Computed values

Crystal & Symmetry & System & Method & Remark & Result \\
\hline
rhombohedral YZnPO & #166 & S_P & r2SCAN with HSE06 band edges & further charges may be stable & emission width at 300 K (hole capture at charge -1) 0.51 eV \\
monoclinic CuNbO₃ & #12 & Cl_O, Wyckoff site 4i, x = 0.32, y = 0, z = 0.98 & r2SCAN with HSE06 band edges & further charges may be stable & emission width at 300 K (hole capture at charge 0) 0.42 eV \\
α-Si₃N₄ & - & Znᵢ & DD-RSH-CAM & - & emission width at 300 K (electron capture at charge +2) 0.68 eV \\
triclinic BaSi₇P₁₀ & #1 & Pᵢ & r2SCAN with HSE06 band edges & further charges may be stable & emission width at 300 K (electron capture at charge +3) 0.28 eV \\
orthorhombic PrInO₃ & #62 & N_O, Wyckoff position 8d at (0.2, 0.56, 0.69) & r2SCAN with HSE06 band edges & further charges may be stable & emission width at 300 K (electron capture at charge 0) 0.59 eV \\
triclinic ordered Hf₀.₂₅Ti₀.₇₅O₂ & #2 & Cl_O, Wyckoff site 2i, x = 0.42, y = 0.63, z = 0.65 & r2SCAN with HSE06 band edges & further charges may be stable & emission width at 300 K (hole capture at charge 0) 0.51 eV \\
triclinic Te₂O₃F₂ & #2 & Teᵢ & r2SCAN+rVV10 with HSE06 band edges & further charges may be stable & emission width at 300 K (hole capture at charge +1) 0.54 eV \\
YSc3O6 & Ia-3 & O vacancy & HSE06 & further charges may be stable & emission width at 300 K (hole capture at charge +1) 0.67 eV \\